| Formula | System | Functional | Remark | Optical effective mass along a (undoped host with as many electrons in rigid bands) [m_e] | Optical effective mass along b (undoped host with as many electrons in rigid bands) [m_e] | Optical effective mass along c (undoped host with as many electrons in rigid bands) [m_e] |
|---|---|---|---|---|---|---|
| MgZnO2 (Pmc21) with 6.25% of the Zn sites occupied by Ga (1.3×10²¹ cm⁻³) | periodically doped ordered alloy, neutral impurities, r2SCAN cell parameters from before doping, excluding SOC | r2SCAN meta-GGA | the same calculation in HSE06 missed its lab check | 0.496 | 0.516 | 0.505 |